Calculated properties

compound & symmetry & case & method & remark & enthalpy of formation [eV atom⁻¹] \\
\hline
monoclinic Pt4S3Se5 & No. 6 & nanosheet, 1 layer & PET-OMat-S (machine-learned potential) & doubtful: it includes the strain energy of another functional's geometry & -0.4 \\
paolovite (Pd2Sn) & - & - & r²SCAN & - & -0.5 \\
monoclinic MnGeCl4 & No. 12 & nanosheet, 1 layer & r²SCAN+rVV10 & - & -1.2 \\
tetragonal LaScHfPt2 & No. 119 & - & vdW-DF3-opt1 & - & -1.0 \\
rhombohedral MgIn4GaO8 & No. 160 & - & HSE06 & doubtful: it includes the strain energy of another functional's geometry & -1.8 \\
monoclinic Ta4CN & No. 12 & - & r²SCAN & - & -0.8 \\
RhPtGe & F-43m & - & LDA & doubtful: it includes the strain energy of another functional's geometry & -0.5 \\
tetragonal CoNi2Cu & No. 139 & - & PBEsol & - & 0.1 \\
Nb2TiVS8 & Cmmm & - & r²SCAN & - & -1.1 \\
orthorhombic La5PAs4 & No. 71 & - & HSE06 & doubtful: it includes the strain energy of another functional's geometry & -1.8 \\
orthorhombic Y6PtZn5 & No. 65 & - & r²SCAN+SOC & doubtful: it includes the strain energy of another functional's geometry & -0.6 \\
rhombohedral SrHgO2 & No. 166 & - & rSCAN & doubtful: it includes the strain energy of another functional's geometry & -1.9 \\
BaCu2Sb2Se6 & P-1 & - & PET-OMat-S (machine-learned potential) & - & -0.5 \\
monoclinic Y5MoWS12 & No. 5 & - & r²SCAN & - & -1.8 \\
orthorhombic Pd4Ge & No. 65 & - & mBEEF & doubtful: it includes the strain energy of another functional's geometry & -0.4 \\
LiSbS & P21/m & - & PBEsol & doubtful: it includes the strain energy of another functional's geometry & -0.7 \\
tetragonal PbCl2F & No. 139 & - & PBEsol & - & -1.2 \\
SnGeBi4Se8 & Cm & - & vdW-DF2 & - & -0.4 \\
monoclinic AcHO2 & No. 4 & - & r²SCAN & - & -2.7 \\
orthorhombic PbZrO3 & - & - & PBEsol & - & -2.5 \\
tetragonal HfNiGe2 & No. 129 & - & MACE-MPA-0 (machine-learned potential) & - & -0.5 \\
orthorhombic YLu2Sc3Pd6 & No. 71 & - & HSE06 & - & -1.0 \\
Fe3RuGa2 & P1 & - & r²SCAN & - & -0.1 \\
tetragonal Fe2Pd3Au & No. 123 & - & PBEsol & - & -0.1 \\